Calculated properties

According to SCAN, alpha-silicon nitride (remark: doubtful: it includes the strain energy of another functional's geometry) has a ΔEf of -1.33 eV per atom. In experiments on it, the formation enthalpy is -828.9 kJ/mol (α).
According to GGA-PBE, CoCu3 intermetallic (C2/c) (remark: doubtful: it includes the strain energy of another functional's geometry) has a ΔEf of 0.13 eV per atom.
At the GGA-PBEsol level, SnCdSeTe (R3m) (remark: doubtful: it includes the strain energy of another functional's geometry) shows a ΔEf of -0.34 eV per atom.
According to GGA-PBEsol, Cu3ZnO4 (copper zinc oxide) (Pmmm) has a ΔEf of -0.66 eV per atom.
At the GGA-PBEsol level, wurtzite aluminum phosphide shows a ΔEf of -0.58 eV per atom. In the lab, AlP (F-43m) shows a formation enthalpy of -166.5 kJ/mol (single crystal, 298 K).
According to PET-OMat-S (machine-learned potential), In2GaAlSbAs3 (Pmm2) has a ΔEf of -0.25 eV per atom.
At the SCAN level, ZnGeAsP (I212121) (remark: doubtful: it includes the strain energy of another functional's geometry) shows a ΔEf of -0.22 eV per atom.
According to GGA-PBE, AgCu2Sn (Pmn21) (remark: doubtful: it includes the strain energy of another functional's geometry) has a ΔEf of 0.14 eV per atom.
At the MACE-MPA-0 (machine-learned potential) level, ordered Zr0.5Ti0.5VCo2Si2 (Pm) shows a ΔEf of -0.72 eV per atom.
At the SevenNet-l3i5 (machine-learned potential) level, HfWN2 (P-6m2) shows a ΔEf of -0.79 eV per atom.
At the PET-OMat-S+D3(BJ) (machine-learned potential) level, Hf2ZrS4Se2 (C2/m) shows a ΔEf of -1.57 eV per atom.
At the GGA-PBE level, a 2D sheet of chromium tribromide (CrBr3) (remark: doubtful: it includes the strain energy of another functional's geometry) shows a ΔEf of -0.91 eV per atom.